Computed values

Crystal & Space group & Method & Remark & Result \\
\hline
MgBeAs$_2$ (magnesium beryllium arsenide) & C2/m & r²SCAN & - & D$_{calc}$ 4.20 g/cm^3; E$_{compound}$ − E$_{competing}$ phases 167 meV per atom; energy of cohesion 3.12 eV atom⁻¹; DOS at the Fermi level 0.07 per eV per atom \\
CsMoAsO6 & Pnma & r²SCAN & - & atomic volume 13.7 A^3/atom \\
Y5In2As & Cmcm & r²SCAN & - & formation enthalpy -0.79 eV atom⁻¹ \\
Li$_2$Mg$_2$S$_3$ (lithium magnesium sulfide) & P6$_3$/mmc & r²SCAN & - & magnetic moment 0.00 μ_B/atom \\
Na$_3$NbSbO$_2$(PO$_4$)$_3$ & Cc & r²SCAN & - & D$_{calc}$ 3.61 g/cm^3; E$_{compound}$ − E$_{competing}$ phases 32 meV per atom; energy of cohesion 5.17 eV atom⁻¹ \\
Pd$_6$Si$_2$P & P-62m & r²SCAN & - & width of the photon-energy interval showing hyperbolic behaviour 0.00 eV; chroma C* 7; CIE 1976 lightness (L*) 81; a* -3; yellowness (b*) 7; smallest principal plasma frequency ħω_p 4.02 eV \\
Rh6PbGeAs3 & P-6m2 & r²SCAN & - & D$_{calc}$ 10.80 g/cm^3; energy of cohesion 4.82 eV atom⁻¹; DOS at the Fermi level 0.454 per eV per atom \\
Cu$_8$Zn$_9$NiS$_{18}$ (copper zinc nickel sulfide) & P31m & r²SCAN & the magnetic order is undecided & magnetic moment 0.02 μ_B/atom \\